First-principles data

PBE0-D3(BJ) on r2SCAN+rVV10 geometries run on amorphous Si28B6P4O75 (BPSG, 3 B : 2 P : 14 Si), reaction P-O + CH3OH → P-OCH3 + H-O of one molecule with one P-O bond, at one 1.57 Å bond picked for a low product, with the attacked P bonded to 4 O, and the leaving O to 1 P and 1 Si at an angle of 151° to the bond (remark: the same calculation in r2SCAN+rVV10 missed its lab check on reaction energies; the glass is a bond-switching model) finished: product-state energy with the free molecule plus empty glass as the zero of energy (negative = more stable) = -0.69 eV
r2SCAN+rVV10//rev-vdW-DF2 run on reaction [CH3][N]1[SiH]2[N]([CH3])[C]12[CH3]* → cyclo[C(CH3)(NCH3)N(CH3)SiH]* on Co(0001) (remark: not checked against measurements) finished: ΔE of reaction with adsorbates at infinite separation = 1.07 eV
optB88-vdW//rev-vdW-DF2 run on the reaction CCC* → C2* + C* on Al/Ru-terminated RuAl(110) (remark: not checked against measurements) finished: ΔE of reaction with adsorbates at infinite separation = -0.32 eV
optB88-vdW//rev-vdW-DF2 run on the reaction HCOOH* → HCOO* + H* on Rh(111) precovered with 1.3 (Cp) per nm², 1.57 nm² cell (remark: not checked against measurements) finished: ΔE of reaction with adsorbates at infinite separation = -0.79 eV